DFT results

1. the gas-phase protolysis Ir(CH2CHCH2)(CO)3 + HCOOH → Ir(HCOO)(CO)3 + CH3CHCH2: r²SCAN-D4//ωB97X-D3(BJ) (remark: the same calculation in ωB97M-V missed its lab check on transition metals' reaction enthalpies) H(products) − H(reactants) at 298 K -17.0 kJ mol⁻¹
2. gas-phase reaction SeH(OtBu) → SeH(OH) + Me2C=CH2: PBE0-D3(BJ) (remark: not checked against measurements) molar enthalpy of reaction, Δ_rH_m, at 298 K 75.3 kJ mol⁻¹, entropy of reaction at 298 K and 1 bar 176 J/(mol K)
3. gas-phase reaction Cu(hfac)2 + H2 → CuH(hfac) + Hhfac, hfac: hexafluoroacetylacetonato: ωB97M-V//PBE0-D3(BJ) (remark: not checked against measurements) molar enthalpy of reaction, Δ_rH_m, at 298 K 148.7 kJ mol⁻¹, reaction Gibbs energy, ΔrG, at T = 298 K and p = 1 bar 121 kJ mol⁻¹, reaction Gibbs energy, ΔrG, at T = 500 K and p = 1 bar 100 kJ mol⁻¹, reaction Gibbs energy, ΔrG, at T = 700 K and p = 1 bar 79 kJ mol⁻¹
4. gas-phase reaction RuOF → RuF + O: CCSD(T)//PBE0-D3(BJ) (remark: not checked against measurements; the program warned about an electronic state; a ground state's spin is unsure; spin-orbit coupling is treated only roughly) 298 K enthalpy of reaction 536.7 kJ mol⁻¹